wurtzite AlN (space group P6$_3$mc), hafnium–zirconium defect pair (Hf$_\text{Al}$–Zr$_\text{Al}$), charge +1, spin 1/2, about C1 symmetry, nucleus: Hf with 4 N at 2.03 to 2.08 Å, part of the defect, 3.05 Å from the atom with the most spin by DD-PBE0 on HSE06 geometries (remark: hardly checked against measurements for such a metal; the isotropic part lacks core polarization) -> isotropic ¹⁷⁷Hf hyperfine coupling a 35.0 MHz, axial ¹⁷⁷Hf hyperfine coupling b (A∥ = a + 2b) 23.5 MHz
zircon-type ZrSiO$_4$, lanthanum–vacancy defect pair (La$_\text{Zr}$–V$_\text{O}$), charge 0, spin 1/2, about Cs symmetry, nucleus: Si with 3 O at 1.61 to 1.62 Å, with the most spin by PBEsol on HSE06 geometries (remark: this charge is never the stable one) -> net spin on the atom (in its Voronoi cell) 0.507 electrons
gas-phase addition reaction of WO$_2$Cl$_2$ with HF giving WO(OH)Cl$_2$F by transition-state theory with Eckart tunneling on CCSD(T)//ωB97X-D3(BJ) (remark: not checked against measurements; part of the path wasn't followed, so the barrier may be higher; may be far slower at low pressure; its basis overbinds saddles with such heavy atoms, so the barrier is probably too low) -> log10 of the rate constant in cm³ molecule⁻¹ s⁻¹ (100 °C, high-pressure limit) -18.9, log10 of the rate constant in cm³ molecule⁻¹ s⁻¹ (200 °C, high-pressure limit) -17.7, log10 of the rate constant in cm³ molecule⁻¹ s⁻¹ (300 °C, high-pressure limit) -16.9, log10 of the rate constant in cm³ molecule⁻¹ s⁻¹ (400 °C, high-pressure limit) -16.4
Ge(111), with one H on each top Ge atom, etch step (*Ge)GeH2F + H(g) → *Ge• + GeH3F(g) (H• breaking the last Ge-Ge back bond), 1.25 nm² cell by transition-state theory on HSE06-D3(BJ)//r2SCAN+rVV10 with a ωB97M-V cluster correction (remark: r2SCAN+rVV10 missed its lab check on barriers; semilocal DFT tends to lower or remove radicals' barriers) -> log10 of the rate of crossing the barrier in s⁻¹ (from the gas at 1 Torr, per free site, 25 °C) -0.4, log10 of the rate of crossing the barrier in s⁻¹ (from the gas at 1 Torr, per free site, 250 °C) 2.0, log10 of the rate of crossing the barrier in s⁻¹ (from the gas at 1 Torr, per free site, 600 °C) 3.3